Compound  Symmetry  Theory  Δn(ω→0) in the IPA  Index of refraction n(λ → ∞) at the independent-particle level
cadmium metagermanate ilmenite  R-3, no. 148  r2SCAN with independent particles and HSE06's gap, at long wavelengths  0.015  1.97
orthorhombic aluminum molybdate  -  r2SCAN with independent particles and HSE06's gap, at long wavelengths  0.007  1.88
Cs2NiO2  I4/mmm, no. 139  r2SCAN+U with independent particles and r2SCAN+U's gap, at long wavelengths  0.297  1.87
CuBe2GaSe4  I-4  r2SCAN with independent particles and HSE06's gap, at long wavelengths  0.001  2.53